crystal & space group & case & method & HSE06+SOC band gap of the bands used (negative for band overlap) [eV] \\
\hline
ilmenite-type CuVO3 & R-3 & temperature: 300, bands: hse06, doping: 19 & r²SCAN's bands fitted to HSE06's (with spin-orbit coupling) & 1.43 \\
kochkarite (Bi$_4$PbTe$_7$) & - & temperature: 600, bands: hse06, doping: 20 & r²SCAN's bands fitted to HSE06's (with spin-orbit coupling) & 0.21 \\
In$_2$MgCu$_2$S$_5$ & Cm & temperature: 600, bands: hse06, doping: 19 & r²SCAN's bands fitted to HSE06's (with spin-orbit coupling) & 1.26 \\
CdCu$_2$SiTe$_2$Se$_2$ & Fmm2 & temperature: 600, bands: hse06, doping: 19 & r²SCAN's bands fitted to HSE06's (with spin-orbit coupling) & 1.08 \\